Computed values

r²SCAN run on amorphous phase of In-Ga-Zn-O with 3:1:1 cation stoichiometry, O atom (neighbours Zn at 1.99 Å (which has 4 O), Zn at 2.08 Å (5 O), In at 2.17 Å (5 O), Zn at 2.22 Å (4 O); H at 1.99 Å; 1.99 Å from the defect) with the most spin in its sphere at interstitial H (charge 0; as H on metal; nearest metals In at 1.9 Å, Ga at 2.0 Å, Zn at 2.4 Å, In at 3.5 Å and Zn at 3.6 Å) (remark: a learned potential made the glass; the structure isn't a minimum in HSE06; this form is never the stable one in HSE06) finished: s contribution to the local spin moment in the PAW sphere = 0.008 electrons, p-orbital spin population in the atom's PAW sphere = 0.307 electrons
HSE06 on r2SCAN geometries run on amorphous phase of In-Ga-Zn-O with 2:1:1 cation stoichiometry, O atom (neighbours Ga at 1.92 Å (which has 5 O), In at 2.22 Å (6 O), In at 2.32 Å (6 O), In at 2.39 Å (5 O); 2.55 Å from the defect) at interstitial H (charge 0; as H on metal; nearest metals Ga at 1.9 Å, Zn at 2.6 Å, Ga at 2.7 Å, Ga at 2.8 Å and In at 2.9 Å) (remark: a learned potential made the glass; this form is never the stable one in HSE06) finished: s contribution to the local spin moment in the PAW sphere = 0.001 electrons, p-orbital spin population in the atom's PAW sphere = 0.029 electrons
r²SCAN run on amorphous In-Ga-O with In:Ga = 1:5, In atom (neighbours O at 2.06, 2.15, 2.18 and 2.24 Å; nearest metal Ga at 3.04 Å; 3.74 Å from the defect) with the most spin in its sphere at an O vacancy holding one H (charge 0; as H on metal; the missing O was bonded to 3 Ga; nearest metals Ga at 1.8 Å, Ga at 2.1 Å, Ga at 2.3 Å, Ga at 3.2 Å and Ga at 3.3 Å) (remark: a learned potential made the glass; it may ionize in a larger cell; this form is never the stable one in HSE06) finished: s contribution to the local spin moment in the PAW sphere = 0.091 electrons, p-orbital spin population in the atom's PAW sphere = 0.052 electrons, local d spin magnetization in the PAW sphere = 0.012 electrons
HSE06 on r2SCAN geometries run on amorphous Ga-Zn-O with Ga:Zn = 1:5, Zn atom (neighbours O at 1.90, 2.01, 2.02 and 2.13 Å; nearest metal Zn at 2.85 Å; 3.02 Å from the defect) at an O vacancy (charge +1; the missing O was bonded to 2 Ga and 1 Zn; nearest metals Ga at 1.6 Å, Zn at 2.0 Å, Ga at 2.9 Å, Zn at 3.0 Å and Ga at 3.4 Å) (remark: a learned potential made the glass; this form is never the stable one in HSE06) finished: s contribution to the local spin moment in the PAW sphere = -0.002 electrons, p-orbital spin population in the atom's PAW sphere = -0.001 electrons, local d spin magnetization in the PAW sphere = 0.002 electrons
LAK on r2SCAN geometries run on amorphous phase of In-Ga-Zn-O with 1:4:1 cation stoichiometry, O atom (neighbours Ga at 1.80 Å (which has 3 O), Ga at 1.86 Å (4 O), In at 2.60 Å (6 O); 2.96 Å from the defect) at an O vacancy (charge +1; the missing O was bonded to 1 In and 2 Ga; nearest metals Ga at 1.8 Å, Ga at 1.9 Å, In at 2.2 Å, Ga at 3.0 Å and Ga at 3.2 Å) (remark: a learned potential made the glass; this form is never the stable one in HSE06) finished: s contribution to the local spin moment in the PAW sphere = 0.004 electrons, p-orbital spin population in the atom's PAW sphere = 0.070 electrons
r²SCAN run on amorphous Ga-Zn-O with Ga:Zn = 1:1, Ga atom (neighbours O at 1.83, 1.86 and 1.92 Å; nearest metal Zn at 2.84 Å; 1.91 Å from the defect) with the most spin in its sphere at an O vacancy holding one H (charge 0; as H on metal; the missing O was bonded to 2 Ga and 1 Zn; nearest metals Zn at 1.8 Å, Ga at 1.9 Å, Ga at 2.1 Å, Zn at 3.4 Å and Ga at 3.5 Å) (remark: a learned potential made the glass; this form is never the stable one in HSE06) finished: s contribution to the local spin moment in the PAW sphere = 0.133 electrons, p-orbital spin population in the atom's PAW sphere = 0.125 electrons, local d spin magnetization in the PAW sphere = 0.002 electrons
HSE06 on r2SCAN geometries run on amorphous phase of In-Ga-Zn-O with 1:3:6 cation stoichiometry, O atom (neighbours Zn at 1.93 Å (which has 4 O), In at 2.14 Å (6 O), In at 2.15 Å (5 O); 5.01 Å from the defect) at an O vacancy holding two H (charge +1; as two H on metals; the missing O was bonded to 4 Zn; nearest metals Zn at 1.8 Å, Zn at 2.1 Å, Zn at 2.5 Å, Zn at 2.8 Å and Ga at 3.4 Å) (remark: a learned potential made the glass; the structure isn't a minimum in HSE06; this form is never the stable one in HSE06) finished: s contribution to the local spin moment in the PAW sphere = 0.003 electrons, p-orbital spin population in the atom's PAW sphere = 0.163 electrons
r²SCAN run on low-density non-crystalline InGaZnO4 (mass density 5.53 g/cm³), O atom (neighbours In at 2.05 Å (which has 5 O), In at 2.11 Å (4 O), In at 2.12 Å (6 O); 3.26 Å from the defect) at an O vacancy (charge +1; the missing O was bonded to 3 In and 1 Ga; nearest metals In at 1.8 Å, Ga at 2.0 Å, In at 2.5 Å, In at 2.6 Å and Zn at 3.2 Å) (remark: a learned potential made the glass; this form is never the stable one in HSE06) finished: s contribution to the local spin moment in the PAW sphere = 0.004 electrons, p-orbital spin population in the atom's PAW sphere = 0.057 electrons